Within HSE06 + spin-orbit coupling, electrons in ZnGa2TeSe3 (P1) is found to have a highest power factor over relaxation time (300 K) of 4.1 ×10¹⁰ W/(m K² s), a highest power factor over relaxation time (600 K) of 16 ×10¹⁰ W/(m K² s) and a highest power factor over relaxation time (900 K) of 35 ×10¹⁰ W/(m K² s).
FeSiP3O11 (R-3c) was studied in r2SCAN+U, where its mean phonon frequency (Fe) equals 249 cm-1, its mean phonon frequency (Si) equals 613 cm-1, its mean phonon frequency (P) equals 643 cm-1 and its mean phonon frequency (O) equals 540 cm-1.
Nb4VO12 (P1, #1) was studied in r2SCAN+U, where its calculated band gap equals 1.6 eV.
Within r²SCAN, RuPSe (P21/c) is found to have a rms displacement along one axis at 298 K (Ru) of 0.050 Å, a rms displacement along one axis at 298 K (P) of 0.061 Å and a rms displacement along one axis at 298 K (Se) of 0.056 Å.